Calculated properties

formula  symmetry  functional  volume [Å³/atom]
SrCaAl2Ge2  P-6m2  DFT (PBEsol)  23